Computed values

Within r2SCAN+rVV10, initially clean Au(111) after adsorption of 27.5 O atoms per nm² (A = 0.87 nm² per surface cell) (remark: a rebuilt layer, which a real surface needn't reach; from a provisional projection) is found to have a mean ICOHP of the intact back bonds to Au before the modification (lifted surface Au bonded to 4 O of the added atoms) of -0.68 eV and a mean ICOHP of the intact back bonds to Au after the modification (lifted surface Au bonded to 4 O of the added atoms) of -0.15 eV.